The C–S complex (C<sub>N</sub>–S<sub>N</sub>) in c-BN (charge +1, spin 1/2, about Cs symmetry, nucleus: B with 4 N at 1.56 to 1.58 Å, 3.97 Å from the atom with the most spin) was studied in PBEsol on HSE06 geometries, where its isotropic ¹¹B hyperfine coupling a equals 2.20 MHz, its axial ¹¹B hyperfine coupling b (A∥ = a + 2b) equals 1.86 MHz, its quadrupole coupling eQVzz/h of ¹¹B equals 0.26 MHz and its net spin on the atom (in its Voronoi cell) equals 0.012 electrons.
a shorted capacitor of polar (Pca21) ZrO2 (001) between N-ended TiN(111) electrodes (8 cation planes thick, rock-salt TiN strained to fit the film, abrupt single-domain model, polarization counted from cubic fluorite, at the interface that the polarization points toward) was studied in r2SCAN+rVV10 (remark: not checked against measurements; an electrode reconstructed; the film reconstructed here), where its areal density of contacts from the film's O to the electrode's Ti equals 1.3 per nm², its shortest length of contacts from the film's O to the electrode's Ti equals 2.03 Å, its mean length of contacts from the film's O to the electrode's Ti equals 2.03 Å, its areal density of contacts from the film's Zr to the electrode's N equals 13.8 per nm², its shortest length of contacts from the film's Zr to the electrode's N equals 2.27 Å and its mean length of contacts from the film's Zr to the electrode's N equals 2.57 Å.
Ag solute at the (11-24)[1-100] STGB in hcp Ru (taking the place of ruthenium atoms, 3.1 solute atoms per square nanometre) was studied in r2SCAN, where its shortest Ag-Ru distance equals 2.79 Å, its Bader charge of the Ag solute equals -0.09 e and its expansion normal to the boundary, relative to the clean one equals 0.09 Å.
Within PBE0-D3(BJ)//ωB97X-D3(BJ), the gas-phase dissociative ionization e⁻ + NbF4(NEtMe) → NbF3(NEtMe) + F⁺ + 2 e⁻ (remark: not checked against measurements) is found to have a thermochemical threshold energy at 0 K of 22.57 eV.
Within r2SCAN, phosphorus trapped by the titanium vacancy in TiN [Fm-3m] (P coordination: 3 N, incl. E<sub>f</sub>(V_Ti) vs. elemental Ti, P source: P2 gas) (remark: not checked against measurements) is found to have a solution energy (without zero-point energy) of 5.40 eV and a solution energy (with zero-point energy) of 5.44 eV.
Within transition-state theory with Eckart tunneling on ωB97M-V//ωB97X-D3(BJ), the gas-phase protolysis WH2Cp2 + CH3SH → WH(CH3S)Cp2 + H2 (remark: this method missed its lab check on rates) is found to have a log10 of the rate constant in cm³ molecule⁻¹ s⁻¹ (100 °C, high-pressure limit) of -43.3, a log10 of the rate constant in cm³ molecule⁻¹ s⁻¹ (200 °C, high-pressure limit) of -37.1, a log10 of the rate constant in cm³ molecule⁻¹ s⁻¹ (300 °C, high-pressure limit) of -33.0 and a log10 of the rate constant in cm³ molecule⁻¹ s⁻¹ (400 °C, high-pressure limit) of -30.1.
Within PBEsol on HSE06 geometries, As on In's site in zinc-blende InP [F-43m] (charge +1, spin 1/2, about Td symmetry, nucleus: In with 4 P at 2.55 to 2.61 Å, 2.61 Å from the atom with the most spin, mean of 12 alike) is found to have a net spin on the atom (in its Voronoi cell) of 0.007 electrons.
A surface Hf atom (bonded to 6 O, and to O of the adsorbate; 1.4 Å below the adsorbate-free surface's top heavy atom; one of 2 alike) beside reacted EtCOOH (split into C3H5O2 (on Hf) and H (on O)) on pristine monoclinic HfO<sub>2</sub>(-111) (θ = 0.76 nm⁻²) was studied in PBEsol ΔSCF on r2SCAN+rVV10 geometries (remark: its lab check passed, but had no case like this; other products may be lower; less sure for a transition metal in a compound), where its core-level Hf 4f7/2 binding-energy shift (relative to the substrate's own line) equals -0.02 eV.
Within HSE06, B on Al's site next to Hf on Al's site in wurtzite AlN [P63mc] (in its lowest form at each charge) (remark: not checked against measurements) is found to have a lowest principal value of the elastic dipole (positive if it expands the crystal) (charge +1, Fermi level at the valence band top) of -5.9 eV, a middle principal value of the elastic dipole (positive if it expands the crystal) (charge +1, Fermi level at the valence band top) of -4.0 eV and a highest principal value of the elastic dipole (positive if it expands the crystal) (charge +1, Fermi level at the valence band top) of -0.9 eV.
Within r2SCAN+rVV10, the reaction Si-O + H2O → Si-OH + H-O of one molecule with one Si-O bond in TiSi<sub>2</sub>O<sub>6</sub> with an amorphous structure (at one 1.66 Å bond picked for a low transition state, with the attacked Si bonded to 4 O, and the leaving O to 1 Si and 1 Ti at an angle of 142° to the bond, before the molecule comes) (remark: a learned potential made the glass) is found to have a Bader charge of the attacked Si of 3.25 e and a Bader charge of the leaving O of -1.36 e.
The etch step H2O2(g) → H2O (near the surface, with no covalent bond to it) + O (on the site's neighbour Si and a further Si), with the surface's Si-Si parted (the first reaction of H2O2 near the Si-Si back bond of (*Si)2(*SiH)SiH; biaxially strained by -2%) on (100) silicon with a 2×1 dimer reconstruction and every dimer atom singly H-terminated (1.14 nm² slab model) was studied in RPBE//r2SCAN+rVV10 (remark: not checked against measurements), where its adsorption energy before reaction (negative if bound) equals 0.17 eV.
Within CCSD(T) with measured sublimation enthalpies and rev-vdW-DF2's formation energy of the solid, the reaction 31 Ni(CH2CHCH2)2(g) + 6 Si2Cl6(g) + 18 H2(g) → Ni31Si12(s) + 31 CH3CHCH2(g) + 31 CH2CCH2(g) + 36 HCl(g) is found to have a reaction enthalpy at 298 K of 15.29 eV.
Pt on Ti's site in rutile TiO2 [P42/mnm] (charge +2, spin 1, about C1 symmetry, nucleus: O with 3 Ti at 1.91 to 2.00 Å, 2.76 Å from the atom with the most spin) was studied in r2SCAN on HSE06 geometries, where its quadrupole coupling eQVzz/h of ¹⁷O equals 1.45 MHz and its net spin on the atom (in its Voronoi cell) equals 0.026 electrons.
Within HSE06 on r2SCAN geometries, an In atom (bonded to 6 O at 2.04 to 2.40 Å) in amorphous In-Ga-Zn oxide (In:Ga:Zn = 2:3:1) (defect-free, quenched sample 3) (remark: such values missed their lab check, which had only other elements; a learned potential made the glass) is found to have a quadrupole coupling C_Q of ¹¹⁵In of 240 MHz.
SiMe4 adsorbed on bare β-Si3N4(0001) (adsorbed without dissociation, 0.67/nm²) was studied in ωB97M-V//r2SCAN+rVV10 (remark: not checked against measurements; the surface is metastable, as it has a lower form; at best metastable, as a reacted form is lower in r2SCAN+rVV10), where its adsorption energy (negative if bound) equals -1.20 eV.
An O atom (bonded to 1 In, 1 Ga and 1 Zn; 2.90 Å from the defect) at interstitial H (charge +1; as a hydroxyl; nearest metals Ga at 2.4 Å, Ga at 2.6 Å, In at 2.8 Å, In at 3.1 Å and Zn at 3.3 Å) in low-density a-InGaZnO<sub>4</sub> (ρ = 5.24 g/cm³) was studied in LAK on r2SCAN geometries (remark: such values missed their lab check; a learned potential made the glass; includes a lasting rearrangement of the glass), where its quadrupole coupling C_Q of ¹⁷O equals 4.63 MHz.
Within LDA, 1L TaOClI (NbOI<sub>2</sub> prototype) with alternating Cl and I bridges and Cl-bridged metal dimers (relaxed from a polar initial structure) (remark: the same calculation in r2SCAN+rVV10 missed its lab check; it has no polar well) is found to have a polar displacement of the metals along the metal-oxygen chain axis of 0.000 Å.
Within rev-vdW-DF2, Al(CH<sub>3</sub>)<sub>3</sub>F* → Al(CH<sub>3</sub>)<sub>2</sub>F* + CH<sub>3</sub>* on Mo(321) (remark: this method missed its lab check; a bond is so stretched that an adsorbate may be little more than its pieces) is found to have an activation barrier from the adsorbed reactant of 0.03 eV.
Within r2SCAN, a Zn atom (bonded to 4 O; 2.93 Å from the defect) at interstitial H (charge -1; as a hydroxyl; nearest metals Zn at 2.5 Å, In at 2.8 Å, Zn at 2.9 Å, Zn at 3.1 Å and In at 3.1 Å) in amorphous In-Zn oxide (In:Zn = 1:2) (remark: such values missed their lab check; a learned potential made the glass; it may ionize in a larger cell; metals trap two of the electrons, and in HSE06 such forms are almost never as stable as charge +1; the sign means little, as η is near 1) is found to have a quadrupole coupling C_Q of ⁶⁷Zn of 13.9 MHz and a field-gradient asymmetry η of 0.90.
An O atom (bonded to 4 Zn; 3.20 Å from the defect) at an O vacancy (charge +2; the missing O was bonded to 1 Ga and 3 Zn; nearest metals Zn at 2.0 Å, Zn at 2.4 Å, Zn at 2.6 Å, Ga at 2.6 Å and Zn at 3.0 Å) in a-GaZnO (Ga:Zn = 1:5) was studied in r2SCAN (remark: not checked against measurements; a learned potential made the glass; without the cell's charged background, about 0.2 eV higher per unit of positive charge; with the core hole its sign may differ), where its initial-state O 1s binding-energy shift (relative to its element's mean in the defect-free film) equals 0.03 eV and its initial-state O 1s binding-energy shift (relative to the same atom without the defect) equals -0.01 eV.
single Cs atom on Se-deficient freestanding monolayer GaSe, one Se atom removed from the top surface (binding site reached from above the sheet) was studied in r2SCAN+rVV10, where its Bader charge of Cs equals 0.87 e, its Hirshfeld moment of Cs equals 0.02 μB, its net spin moment equals 1 μB, its shortest Cs-Se distance equals 3.82 Å and its shortest Cs-Ga distance equals 3.83 Å.
a Zn monomer on Al(110) was studied in r2SCAN+rVV10 (remark: this method missed its lab check on metal adatoms), where its adsorption energy from the free atom (negative if bound) equals -1.615 eV.
Within HSE06-D3(BJ)//r2SCAN+rVV10, the etch step (*Ge)GeF3 → *GeF + GeF2(g) (GeF2 leaving; once the site has reacted with 2 HF) on Ge(110) surface with each topmost Ge atom bonded to one H atom (1.36 nm² slab model) (remark: its k-points omit Γ, so the gap may be too wide; may include the relief of strain in an etched pit) is found to have a calculated gap of the thin slab with its surface states (after the step, with any gaseous product gone) of 2.49 eV, a highest occupied level of the slab (after the step, with any gaseous product gone, relative to vacuum) of -5.26 eV and a lowest unoccupied level of the slab (after the step, with any gaseous product gone, relative to vacuum) of -2.77 eV.
Within DD-PBE0 on HSE06 geometries, the N–Zr complex (N<sub>O</sub>–Zr<sub>Al</sub>) in α-Al<sub>2</sub>O<sub>3</sub> (charge +1, spin 1/2, about C1 symmetry, nucleus: Al with 5 O at 1.81 to 2.03 Å and 1 N at 1.93 Å, 1.93 Å from the atom with the most spin) (remark: the sign means little, as η is near 1) is found to have a quadrupole coupling eQVzz/h of ²⁷Al of 4.30 MHz.